Computed values

## tetragonal Ni7Al intermetallic (space group I4/mmm, #139)
PBEsol results
remark: without LO-TO splitting
highest zone-center phonon frequency: 344 cm-1

## orthorhombic tin titanium vanadium nitride (SnTiVN4) (space group Cmc21, #36)
GFN1-xTB (tight binding) results
remark: doubtful: it relaxed to a cell whose proportions differ from the given one's by over 8%; without LO-TO splitting
highest zone-center phonon frequency: 751 cm-1